Simulation summary

crystal & system & theory & remark & result \\
\hline
the aqueous cleavage of the Si-O bond of Si(OH)2F-OSiH3 (a cluster model of SiO2) by HF with H3PO4 & 3 further explicit waters, etchant at 1 mol/L, its parts already together, associative path & LC-ωPBE-D3(BJ)/SMD//B3LYP-D4 & this method missed its lab check & Gibbs free energy of the reactant complex relative to the separated reactants at 25 °C 19.6 kJ mol⁻¹; first transition-state free energy referenced to the reactants at infinite separation (silicon–fluorine bond formation, 25 °C) 48.1 kJ mol⁻¹; free energy of intermediate 1 (adduct) at 25 °C with respect to the separated reactants 26.8 kJ mol⁻¹; ΔG(separated reactants → TS2) at 25 °C (H transfer) 39.3 kJ mol⁻¹; Gibbs free energy change from the separated reactants to the second intermediate, an adduct, at 25 °C 28.9 kJ mol⁻¹; ΔG(separated reactants → product complex) at 25 °C 31.9 kJ mol⁻¹ \\
aqueous cleavage of the Ti-N bond of Ti(OOH)(OH)2-NHTi(OH)3 (a cluster model of titanium nitride in peroxide) by HF2⁻ & 3 further explicit waters, etchant at 1 mol/L, a path on which the metal first binds the new group & ωB97M-V/C-PCM//B3LYP-D4 & this method missed its lab check; includes the metal's uptake of water; the metal may hold too few waters; forms with a further bridge, which can be much lower, were left out & Gibbs free energy of the reactant complex relative to the separated reactants at 25 °C 3.4 kJ mol⁻¹; free energy of TS1 (Ti–F formation with H transfer) relative to the isolated reactants at 25 °C 21.5 kJ mol⁻¹; free energy of intermediate 1 (bond not yet cleaved, new ligand other than water bound to the metal) at 25 °C with respect to the separated reactants -14.2 kJ mol⁻¹; ΔG of TS2 vs. separated reactants (Ti–F formation, 25 °C) 1.1 kJ mol⁻¹; ΔG(IM2) relative to isolated reactants (bond unbroken, new metal-bound group other than H₂O, T = 25 °C) -69.3 kJ mol⁻¹; relative Gibbs energy of TS3 (Ti-N scission, 25 °C, separated reactants = 0) -55.2 kJ mol⁻¹ \\
aqueous Si(CH$_{3}$)$_{3}$-NHSiH$_{3}$ + HF reaction (Si–N cleavage, SiCN cluster model) & 3 further explicit waters, etchant at 1 mol/L, associative path & r²SCAN-D4/SMD//B3LYP-D4 & this method missed its lab check & Gibbs free energy of the reactant complex relative to the separated reactants at 25 °C 18.0 kJ mol⁻¹; first transition-state free energy referenced to the reactants at infinite separation (silicon–fluorine bond formation, 25 °C) 45.4 kJ mol⁻¹; relative Gibbs energy of the intermediate adduct (25 °C, separated reactants taken as zero) 9.1 kJ mol⁻¹; ΔG‡(TS2) with respect to the separated reactants for Si–N bond scission at 25 °C 10.2 kJ mol⁻¹; ΔG(separated reactants → product complex) at 25 °C -27.2 kJ mol⁻¹ \\
Si-Si bond oxidation by H$_{2}$SO$_{5}$ in water (silicon cluster model Si(SiH$_{3}$)(OH)$_{2}$-SiH$_{3}$) & 3 further explicit waters, etchant at 1 mol/L, its parts already together, one-step oxidation & LC-ωPBE-D3(BJ)/SMD//B3LYP-D4 & this method missed its lab check & Gibbs free energy of the reactant complex relative to the separated reactants at 25 °C 16.2 kJ mol⁻¹; Gibbs energy of the transition state relative to the separated reactants (2 Si-O bonds form, Si-Si breaks, O-O breaks and H transfer, 25 °C) 146.1 kJ/mol; ΔG(separated reactants → product complex) at 25 °C -534.7 kJ mol⁻¹ \\
Si-N bond scission by aqueous H$_{3}$PO$_{4}$ in Si(NH$_{2}$)F$_{2}$-NHSiH$_{3}$ (a model cluster for Si3N4) & 3 further explicit waters, etchant at 1 mol/L, associative path & LC-ωPBE-D3(BJ)/SMD//B3LYP-D4 & this method missed its lab check & Gibbs free energy of the reactant complex relative to the separated reactants at 25 °C 23.5 kJ mol⁻¹; free energy of intermediate 1 (adduct) at 25 °C with respect to the separated reactants -35.0 kJ mol⁻¹; ΔG of TS2 vs. separated reactants (Si–O formation, 25 °C) -1.3 kJ mol⁻¹; Gibbs free energy change from the separated reactants to the second intermediate, an adduct, at 25 °C -21.9 kJ mol⁻¹; ΔG(INT3, adduct) vs. separated reactants at 25 °C -59.5 kJ mol⁻¹; relative Gibbs energy of intermediate 4 (adduct, 25 °C, separated reactants taken as zero) -74.5 kJ mol⁻¹ \\
aqueous In(OH)F(H$_{2}$O)-OIn(OH)$_{2}$(H$_{2}$O) + H$_{3}$PO$_{4}$ reaction (In–O cleavage, In$_{2}$O$_{3}$ cluster model) & 3 further explicit waters, etchant at 1 mol/L, a path on which the metal first binds the new group & r²SCAN-D4/SMD//B3LYP-D4 & this method missed its lab check; includes the metal's uptake of water; the metal may hold too few waters; forms with a further bridge, which can be much lower, were left out & Gibbs free energy of the reactant complex relative to the separated reactants at 25 °C -94.7 kJ mol⁻¹; first transition-state free energy referenced to the reactants at infinite separation (indium–oxygen bond formation, 25 °C) -84.2 kJ mol⁻¹; G(intermediate) − G(separated reactants) at 25 °C (bond intact, new non-aqua ligand on the metal) -125.9 kJ mol⁻¹; ΔG‡(TS2) with respect to the separated reactants for In–O bond scission at 25 °C -83.3 kJ mol⁻¹; ΔG(separated reactants → product complex) at 25 °C -91.6 kJ mol⁻¹ \\
Ge–O bond cleavage in GeCl$_{2}$(OH)-OGeH$_{3}$ (a cluster model of GeO$_{2}$) by OH⁻ in aqueous solution & 3 further explicit waters, etchant at 1 mol/L, associative path & r²SCAN-D4/SMD//B3LYP-D4 & this method missed its lab check & Gibbs free energy of the reactant complex relative to the separated reactants at 25 °C -27.2 kJ mol⁻¹; Gibbs free energy of the first transition state (Ge-O bond formation and 2 H transfers) relative to the separated reactants at 25 °C 4.0 kJ mol⁻¹; free energy of intermediate 1 (adduct) at 25 °C with respect to the separated reactants -61.7 kJ mol⁻¹; ΔG of TS2 vs. separated reactants (Ge–O formation, 25 °C) -30.5 kJ mol⁻¹; Gibbs free energy change from the separated reactants to the second intermediate, an adduct, at 25 °C -38.1 kJ mol⁻¹; ΔG(TS3, 3 H transfers) vs. separated reactants at 25 °C -21.4 kJ mol⁻¹ \\
the aqueous cleavage of the Al-O bond of Al(OH)2(H2O)-OAl(OH)2(H2O) (a cluster model of Al2O3) by H3PO4 & 3 further explicit waters, etchant at 1 mol/L, a path on which the metal first binds the new group & PBE0-D3(BJ)/SMD//B3LYP-D4 & this method missed its lab check; includes the metal's uptake of water; the metal may hold too few waters; forms with a further bridge, which can be much lower, were left out & Gibbs free energy of the reactant complex relative to the separated reactants at 25 °C -20.5 kJ mol⁻¹; first transition-state free energy referenced to the reactants at infinite separation (aluminum–oxygen bond formation, 25 °C) -2.8 kJ mol⁻¹; G(intermediate) − G(separated reactants) at 25 °C (bond intact, new non-aqua ligand on the metal) -63.3 kJ mol⁻¹; ΔG‡(TS2) with respect to the separated reactants for Al–O bond scission at 25 °C -17.1 kJ mol⁻¹; ΔG(separated reactants → product complex) at 25 °C -50.0 kJ mol⁻¹ \\
aqueous Y(OH)$_{2}$(H$_{2}$O)-OY(OH)$_{2}$(H$_{2}$O) + H$_{3}$PO$_{4}$ reaction (Y–O cleavage, Y$_{2}$O$_{3}$ cluster model) & 3 further explicit waters, etchant at 1 mol/L, a path on which the metal first binds the new group & r²SCAN-D4/SMD//B3LYP-D4 & this method missed its lab check; includes the metal's uptake of water; the metal may hold too few waters; forms with a further bridge, which can be much lower, were left out & Gibbs free energy of the reactant complex relative to the separated reactants at 25 °C -119.2 kJ mol⁻¹; free energy of intermediate 1 (bond not yet cleaved, new ligand other than water bound to the metal) at 25 °C with respect to the separated reactants -142.2 kJ mol⁻¹; ΔG(IM2) relative to isolated reactants (bond unbroken, new metal-bound group other than H₂O, T = 25 °C) -149.4 kJ mol⁻¹; TS3 free energy referenced to the free reactants (Y-O bond making, 25 °C) -134.1 kJ mol⁻¹; Gibbs energy ΔG at 25 °C of the third intermediate referenced to the separated reactants (uncleaved bond, new ligand other than water at the metal centre) -140.6 kJ mol⁻¹; ΔG(TS4) vs. separated reactants (H transfer, 25 °C) -140.1 kJ mol⁻¹ \\
aqueous cleavage of the Ge-F bond of Ge(OH)3-F by H2O2 (keeping its O-O bond) & 3 further explicit waters, etchant at 1 mol/L, associative path & PBE0-D3(BJ)/SMD//B3LYP-D4 & this method missed its lab check & Gibbs free energy of the reactant complex relative to the separated reactants at 25 °C 13.0 kJ mol⁻¹; first transition-state free energy referenced to the reactants at infinite separation (germanium–oxygen bond formation, 25 °C) 32.1 kJ mol⁻¹; free energy of intermediate 1 (adduct) at 25 °C with respect to the separated reactants 23.5 kJ mol⁻¹; Gibbs free energy change from the separated reactants to the second intermediate, an adduct, at 25 °C 25.1 kJ mol⁻¹; free energy of TS3 with respect to the isolated reactants at 25 °C for Ge–F bond cleavage with 2 hydrogen transfers 50.3 kJ mol⁻¹; ΔG(separated reactants → product complex) at 25 °C 31.9 kJ mol⁻¹ \\
splitting of the Si–O linkage of Si(OSiH$_{3}$)$_{2}$(NH$_{2}$)-OSiH$_{3}$ (a molecular model of silicon oxynitride) by the OH⁻ anion in aqueous media & 3 further explicit waters, etchant at 1 mol/L, associative path & LC-ωPBE-D3(BJ)/SMD//B3LYP-D4 & this method missed its lab check & Gibbs free energy of the reactant complex relative to the separated reactants at 25 °C 41.6 kJ mol⁻¹; first transition-state free energy referenced to the reactants at infinite separation (silicon–oxygen bond formation, 25 °C) 53.9 kJ mol⁻¹; relative Gibbs energy of the intermediate adduct (25 °C, separated reactants taken as zero) 5.7 kJ mol⁻¹; ΔG‡(TS2) with respect to the separated reactants for Si–O bond scission at 25 °C 36.0 kJ mol⁻¹; ΔG(separated reactants → product complex) at 25 °C -17.7 kJ mol⁻¹ \\
aqueous Si-O scission with F⁻ as the etching species (Si(OH)$_{3}$-OSiH$_{3}$ cluster for SiO$_{2}$) & 4 further explicit waters, etchant at 1 mol/L, associative path & DLPNO-CCSD(T)/CBS//B3LYP-D4 plus ωB97M-V/SMD solvation & this method missed its lab check & Gibbs free energy of the reactant complex relative to the separated reactants at 25 °C 13.1 kJ mol⁻¹; first transition-state free energy referenced to the reactants at infinite separation (silicon–fluorine bond formation, 25 °C) 41.6 kJ mol⁻¹; relative Gibbs energy of the intermediate adduct (25 °C, separated reactants taken as zero) 22.4 kJ mol⁻¹; ΔG‡(TS2) with respect to the separated reactants for Si–O bond scission at 25 °C 59.7 kJ mol⁻¹; ΔG(separated reactants → product complex) at 25 °C 25.3 kJ mol⁻¹ \\
aqueous-phase reaction of NH$_{2}$O⁻ with Si(OH)$_{3}$-SiH$_{3}$ (Si cluster model) that breaks the Si-Si bond & 3 further explicit waters, etchant at 1 mol/L, associative path & r²SCAN-D4/SMD//B3LYP-D4 & this method missed its lab check & Gibbs free energy of the reactant complex relative to the separated reactants at 25 °C -35.6 kJ mol⁻¹; first transition-state free energy referenced to the reactants at infinite separation (silicon–oxygen bond formation, 25 °C) 5.9 kJ mol⁻¹; free energy of intermediate 1 (adduct) at 25 °C with respect to the separated reactants -2.6 kJ mol⁻¹; G(TS2) − G(separated reactants) for the Si–Si bond-breaking step at 25 °C 19.2 kJ mol⁻¹; Gibbs free energy change at 25 °C from the separated reactants to the second intermediate, with the bond broken and a new group bonded to the central atom -17.7 kJ mol⁻¹; free energy of the H-transfer transition state TS3 relative to the isolated reactants at 25 °C -25.5 kJ mol⁻¹ \\
hydrolysis of the Ge–H bond in the germanium cluster model GeH(GeH$_{3}$)$_{2}$–H in aqueous solution & 1 further explicit water, in pure water, direct path with no adduct & ωB97M-V/SMD//B3LYP-D4 & this method missed its lab check & Gibbs free energy of the reactant complex relative to the separated reactants at 25 °C 18.2 kJ mol⁻¹; transition-state Gibbs energy with respect to the separated reactants at 25 °C (Ge-O bond forming, Ge-H bond breaking, hydrogen transfer) 211.9 kJ mol⁻¹; ΔG(separated reactants → product complex) at 25 °C 23.7 kJ mol⁻¹ \\
Si-N bond scission by aqueous H$_{3}$PO$_{4}$ in Si(NHSiH$_{3}$)(NH$_{2}$)$_{2}$-NHSiH$_{3}$ (a model cluster for Si3N4) & 3 further explicit waters, etchant at 1 mol/L, associative path & ωB97M-V/C-PCM//B3LYP-D4 & this method missed its lab check & Gibbs free energy of the reactant complex relative to the separated reactants at 25 °C -3.4 kJ mol⁻¹; first transition-state free energy referenced to the reactants at infinite separation (silicon–oxygen bond formation, 25 °C) 14.2 kJ mol⁻¹; free energy of intermediate 1 (adduct) at 25 °C with respect to the separated reactants -20.7 kJ mol⁻¹; Gibbs free energy of TS2 (2 H transfers) relative to the separated reactants at 25 °C 8.6 kJ mol⁻¹; Gibbs free energy change from the separated reactants to the second intermediate, an adduct, at 25 °C -25.2 kJ mol⁻¹; relative Gibbs energy of TS3 (Si-N scission, 25 °C, separated reactants = 0) -14.0 kJ mol⁻¹ \\
aqueous cleavage of the Si-O bond of Si(OH)-O at a bridgehead of the cage Si(OSiH2O)3SiH (a cluster model of SiO2) by water & 3 further explicit waters, in pure water, associative path & PBE0-D3(BJ)/SMD//B3LYP-D4 & this method missed its lab check & Gibbs free energy of the reactant complex relative to the separated reactants at 25 °C 13.8 kJ mol⁻¹; first transition-state free energy referenced to the reactants at infinite separation (silicon–oxygen bond formation, 25 °C) 55.7 kJ mol⁻¹; relative Gibbs energy of the intermediate adduct (25 °C, separated reactants taken as zero) 50.2 kJ mol⁻¹; free energy of the second transition state (Si–O bond breaking and 3 hydrogen transfers) with respect to the isolated reactants at 25 °C 89.3 kJ mol⁻¹; ΔG(separated reactants → product complex) at 25 °C 10.7 kJ mol⁻¹ \\
Si–O bond-breaking reaction in HF-assisted aqueous hydrolysis of a low-k organosilicate, modeled by the Si(CH$_{3}$)(OH)$_{2}$-OSiH$_{3}$ cluster & 3 further explicit waters, etchant at 1 mol/L, direct path with no adduct & ωB97M-V/C-PCM//B3LYP-D4 & this method missed its lab check & Gibbs free energy of the reactant complex relative to the separated reactants at 25 °C 24.1 kJ mol⁻¹; ΔG(separated reactants → TS, 25 °C) for concerted Si–O bond formation and cleavage with 5 H transfers 103.5 kJ mol⁻¹; ΔG(separated reactants → product complex) at 25 °C 49.9 kJ mol⁻¹ \\
aqueous cleavage of the Ge-S bond of Ge(OH)3-SGeH3 (a cluster model of sulfur-passivated germanium) by OH⁻ & 3 further explicit waters, etchant at 1 mol/L, associative path & ωB97M-V/C-PCM//B3LYP-D4 & this method missed its lab check & Gibbs free energy of the reactant complex relative to the separated reactants at 25 °C -18.7 kJ mol⁻¹; first transition-state free energy referenced to the reactants at infinite separation (germanium–oxygen bond formation, 25 °C) 18.3 kJ mol⁻¹; relative Gibbs energy of the intermediate adduct (25 °C, separated reactants taken as zero) -11.1 kJ mol⁻¹; ΔG‡(TS2) with respect to the separated reactants for Ge–S bond scission at 25 °C -16.2 kJ mol⁻¹; ΔG(separated reactants → product complex) at 25 °C -39.4 kJ mol⁻¹ \\
aqueous Ga(OH)$_{2}$(H$_{2}$O)-AsH$_{2}$ + H$_{3}$PO$_{4}$ reaction (Ga–As cleavage, GaAs cluster model) & 4 further explicit waters, etchant at 1 mol/L, a path on which the metal first binds the new group & LC-ωPBE-D3(BJ)/SMD//B3LYP-D4 & this method missed its lab check; includes the metal's uptake of water; the metal may hold too few waters & Gibbs free energy of the reactant complex relative to the separated reactants at 25 °C -21.2 kJ mol⁻¹; first transition-state free energy referenced to the reactants at infinite separation (gallium–oxygen bond formation, 25 °C) 9.5 kJ mol⁻¹; free energy of intermediate 1 (bond not yet cleaved, new ligand other than water bound to the metal) at 25 °C with respect to the separated reactants -36.6 kJ mol⁻¹; Gibbs free energy of TS2 (2 H transfers) relative to the separated reactants at 25 °C 28.1 kJ mol⁻¹; ΔG(IM2) relative to isolated reactants (bond unbroken, new metal-bound group other than H₂O, T = 25 °C) -23.0 kJ mol⁻¹; relative Gibbs energy of TS3 (Ga-As scission, 25 °C, separated reactants = 0) -7.9 kJ mol⁻¹ \\
aqueous Si(OH)$_{3}$-SnH$_{3}$ + HF reaction (Si–Sn cleavage, SiGeSn cluster model) & 3 further explicit waters, etchant at 1 mol/L, associative path & ωB97M-V/SMD//B3LYP-D4 & this method missed its lab check & Gibbs free energy of the reactant complex relative to the separated reactants at 25 °C 19.8 kJ mol⁻¹; free energy of TS1 (Si–F formation with H transfer) relative to the isolated reactants at 25 °C 52.9 kJ mol⁻¹; free energy of intermediate 1 (adduct) at 25 °C with respect to the separated reactants 37.3 kJ mol⁻¹; ΔG‡(TS2) with respect to the separated reactants for Si–Sn bond scission at 25 °C 39.8 kJ mol⁻¹; Gibbs free energy change at 25 °C from the separated reactants to the second intermediate, with the bond broken and a new group bonded to the central atom 5.6 kJ mol⁻¹; free energy of the H-transfer transition state TS3 relative to the isolated reactants at 25 °C 9.5 kJ mol⁻¹ \\
Si-F bond cleavage in Si(SiH$_{3}$)$_{3}$-F (cluster model of halogen-etched Si) by aqueous OH⁻ & 6 further explicit waters, etchant at 1 mol/L, associative path & ωB97M-V/SMD//B3LYP-D4 & this method missed its lab check & Gibbs free energy of the reactant complex relative to the separated reactants at 25 °C 20.4 kJ mol⁻¹; relative Gibbs energy of the intermediate adduct (25 °C, separated reactants taken as zero) -16.5 kJ mol⁻¹; ΔG‡(TS2) with respect to the separated reactants for Si–F bond scission at 25 °C -15.5 kJ mol⁻¹; ΔG(separated reactants → product complex) at 25 °C -32.0 kJ mol⁻¹ \\
aqueous oxidation of the Si-Si bond of Si(SiH3)2(OH)-SiH3 (a cluster model of silicon) by peracetic acid with HF & 3 further explicit waters, etchant at 1 mol/L, its parts already together, multistep oxidation & LC-ωPBE-D3(BJ)/SMD//B3LYP-D4 & this method missed its lab check & Gibbs free energy of the reactant complex relative to the separated reactants at 25 °C 20.1 kJ mol⁻¹; free energy of TS1 (Si–O formation with H transfer) relative to the isolated reactants at 25 °C 91.4 kJ mol⁻¹; relative Gibbs energy of the intermediate adduct (25 °C, separated reactants taken as zero) 84.5 kJ mol⁻¹; relative Gibbs energy of TS2 at 25 °C (forming Si–O, breaking Si–Si and O–O, separated reactants = 0) 102.0 kJ mol⁻¹; ΔG(separated reactants → product complex) at 25 °C -498.2 kJ mol⁻¹ \\
the aqueous cleavage of the Si-N bond of Si(NH2)2F-NHSiH3 (a cluster model of silicon nitride) by water (helped by acetic acid) & 3 further explicit waters, etchant at 1 mol/L, associative path & PBE0-D3(BJ)/SMD//B3LYP-D4 & this method missed its lab check & Gibbs free energy of the reactant complex relative to the separated reactants at 25 °C 9.5 kJ mol⁻¹; first transition-state free energy referenced to the reactants at infinite separation (silicon–oxygen bond formation, 25 °C) 29.0 kJ mol⁻¹; free energy of intermediate 1 (adduct) at 25 °C with respect to the separated reactants -3.9 kJ mol⁻¹; Gibbs free energy change from the separated reactants to the second intermediate, an adduct, at 25 °C -27.7 kJ mol⁻¹; free energy of the H-transfer transition state TS3 relative to the isolated reactants at 25 °C -11.0 kJ mol⁻¹; ΔG(INT3, adduct) vs. separated reactants at 25 °C -25.9 kJ mol⁻¹ \\
aqueous Si(OSiH$_{3}$)(OH)$_{2}$-OH + HF reaction (Si–O cleavage, SiO$_{2}$ cluster model) & 3 further explicit waters, etchant at 1 mol/L, associative path & ωB97M-V/SMD//B3LYP-D4 & this method missed its lab check & Gibbs free energy of the reactant complex relative to the separated reactants at 25 °C 18.0 kJ mol⁻¹; Gibbs free energy of the first transition state (Si-F bond formation and 2 H transfers) relative to the separated reactants at 25 °C 54.9 kJ mol⁻¹; free energy of intermediate 1 (adduct) at 25 °C with respect to the separated reactants 42.4 kJ mol⁻¹; ΔG(separated reactants → TS2) at 25 °C (H transfer) 46.4 kJ mol⁻¹; Gibbs free energy change from the separated reactants to the second intermediate, an adduct, at 25 °C 16.2 kJ mol⁻¹; ΔG(INT3, adduct) vs. separated reactants at 25 °C 18.1 kJ mol⁻¹ \\
Al–O bond cleavage in Al(OH)F(H$_{2}$O)-OAl(OH)$_{2}$(H$_{2}$O) (a cluster model of Al$_{2}$O$_{3}$) by HF$_{2}$⁻ in aqueous solution & 3 further explicit waters, etchant at 1 mol/L, a path on which the metal first binds the new group & ωB97M-V/SMD//B3LYP-D4 & this method missed its lab check; includes the metal's uptake of water; the metal may hold too few waters; forms with a further bridge, which can be much lower, were left out & Gibbs free energy of the reactant complex relative to the separated reactants at 25 °C 0.9 kJ mol⁻¹; free energy of TS1 (Al–F formation with H transfer) relative to the isolated reactants at 25 °C 7.4 kJ mol⁻¹; free energy of intermediate 1 (bond not yet cleaved, new ligand other than water bound to the metal) at 25 °C with respect to the separated reactants -65.8 kJ mol⁻¹; ΔG of TS2 vs. separated reactants (Al–F formation, 25 °C) -33.6 kJ mol⁻¹; ΔG(IM2) relative to isolated reactants (bond unbroken, new metal-bound group other than H₂O, T = 25 °C) -93.7 kJ mol⁻¹; relative Gibbs energy of TS3 (Al-O scission, 25 °C, separated reactants = 0) -53.1 kJ mol⁻¹ \\
aqueous cleavage of the Si-O bond of Si(CH3)3-OSiH3 (a cluster model of a low-k organosilicate) by acetic acid & 3 further explicit waters, etchant at 1 mol/L, associative path & r²SCAN-D4/SMD//B3LYP-D4 & this method missed its lab check & Gibbs free energy of the reactant complex relative to the separated reactants at 25 °C 25.1 kJ mol⁻¹; first transition-state free energy referenced to the reactants at infinite separation (silicon–oxygen bond formation, 25 °C) 113.3 kJ mol⁻¹; relative Gibbs energy of the intermediate adduct (25 °C, separated reactants taken as zero) 109.4 kJ mol⁻¹; ΔG(separated reactants → product complex) at 25 °C 48.5 kJ mol⁻¹ \\
aqueous In(OH)$_{2}$(H$_{2}$O)-PH$_{2}$ + HCl reaction (In–P cleavage, InP cluster model) & 3 further explicit waters, etchant at 1 mol/L, its parts already together, a path on which the metal first binds the new group & ωB97M-V/C-PCM//B3LYP-D4 & this method missed its lab check; includes the metal's uptake of water; the metal may hold too few waters & Gibbs free energy of the reactant complex relative to the separated reactants at 25 °C -54.8 kJ mol⁻¹; first transition-state free energy referenced to the reactants at infinite separation (indium–chlorine bond formation, 25 °C) -56.4 kJ mol⁻¹; free energy of intermediate 1 (bond not yet cleaved, new ligand other than water bound to the metal) at 25 °C with respect to the separated reactants -92.0 kJ mol⁻¹; ΔG(separated reactants → TS2) at 25 °C (H transfer) 5.0 kJ mol⁻¹; ΔG(IM2) relative to isolated reactants (bond unbroken, new metal-bound group other than H₂O, T = 25 °C) -65.6 kJ mol⁻¹; relative Gibbs energy of TS3 (In-P scission, 25 °C, separated reactants = 0) -59.6 kJ mol⁻¹ \\
aqueous cleavage of the Si-O bond of SiH-O at a corner of the cage Si4O6, whose other corners bear H (a cluster model of hydrogen silsesquioxane) by F⁻ & 3 further explicit waters, etchant at 1 mol/L, associative path & r²SCAN-D4/SMD//B3LYP-D4 & this method missed its lab check & Gibbs free energy of the reactant complex relative to the separated reactants at 25 °C 40.8 kJ mol⁻¹; relative Gibbs energy of the intermediate adduct (25 °C, separated reactants taken as zero) -5.8 kJ mol⁻¹; ΔG‡(TS2) with respect to the separated reactants for Si–O bond scission at 25 °C -1.7 kJ mol⁻¹; ΔG(separated reactants → product complex) at 25 °C -68.5 kJ mol⁻¹ \\
aqueous cleavage of the Si-O bond of Si(OH)2(O⁻)-OSiH3 (a cluster model of SiO2 in an alkali) by HF with H3O⁺ & 3 further explicit waters, etchant at 1 mol/L, its parts already together, associative path & LC-ωPBE-D3(BJ)/SMD//B3LYP-D4 & this method missed its lab check & Gibbs free energy of the reactant complex relative to the separated reactants at 25 °C -74.7 kJ mol⁻¹; first transition-state free energy referenced to the reactants at infinite separation (silicon–fluorine bond formation, 25 °C) -39.6 kJ mol⁻¹; free energy of intermediate 1 (adduct) at 25 °C with respect to the separated reactants -58.4 kJ mol⁻¹; ΔG(separated reactants → TS2) at 25 °C (H transfer) -55.4 kJ mol⁻¹; Gibbs free energy change from the separated reactants to the second intermediate, an adduct, at 25 °C -56.1 kJ mol⁻¹; ΔG(separated reactants → product complex) at 25 °C -87.0 kJ mol⁻¹ \\
the aqueous cleavage of the Si-N bond of Si(CH2SiH3)(OH)2-NHSiH3 (a cluster model of SiCN) by H3PO4 & 3 further explicit waters, etchant at 1 mol/L, associative path & LC-ωPBE-D3(BJ)/SMD//B3LYP-D4 & this method missed its lab check & Gibbs free energy of the reactant complex relative to the separated reactants at 25 °C 19.4 kJ mol⁻¹; first transition-state free energy referenced to the reactants at infinite separation (silicon–oxygen bond formation, 25 °C) 38.6 kJ mol⁻¹; relative Gibbs energy of the intermediate adduct (25 °C, separated reactants taken as zero) 14.5 kJ mol⁻¹; ΔG‡(TS2) with respect to the separated reactants for Si–N bond scission at 25 °C 17.2 kJ mol⁻¹; ΔG(separated reactants → product complex) at 25 °C -36.2 kJ mol⁻¹ \\
In–O bond-breaking reaction of the In$_{2}$O$_{3}$ model cluster In(OH)$_{2}$(H$_{2}$O)-OIn(OH)$_{2}$(H$_{2}$O) with AcOH in water & 3 further explicit waters, etchant at 1 mol/L, a path on which the metal first binds the new group & r²SCAN-D4/SMD//B3LYP-D4 & this method missed its lab check; includes the metal's uptake of water; the metal may hold too few waters; forms with a further bridge, which can be much lower, were left out & Gibbs free energy of the reactant complex relative to the separated reactants at 25 °C -67.5 kJ mol⁻¹; first transition-state free energy referenced to the reactants at infinite separation (indium–oxygen bond formation, 25 °C) -59.2 kJ mol⁻¹; G(intermediate) − G(separated reactants) at 25 °C (bond intact, new non-aqua ligand on the metal) -80.3 kJ mol⁻¹; Gibbs energy of the second transition state relative to the separated reactants (In-O forms and In-O breaks, 25 °C) -51.2 kJ/mol; ΔG(separated reactants → product complex) at 25 °C -63.2 kJ mol⁻¹ \\
the aqueous oxidation of the Ge-Si bond of Ge(SiH3)F2-SiH3 (a cluster model of SiGe) by H2O2 & 3 further explicit waters, etchant at 1 mol/L, multistep oxidation & LC-ωPBE-D3(BJ)/SMD//B3LYP-D4 & this method missed its lab check & Gibbs free energy of the reactant complex relative to the separated reactants at 25 °C 27.8 kJ mol⁻¹; Gibbs energy of the first transition state relative to the separated reactants (Si-O forms, Ge-Si breaks and H transfer, 25 °C) 66.4 kJ/mol; free-energy change at 25 °C from the separated reactants to the intermediate with the bond broken and the site left vacant 57.8 kJ mol⁻¹; Gibbs energy of the second transition state relative to the separated reactants (Ge-O forms, O-O breaks and H transfer, 25 °C) 110.5 kJ/mol \\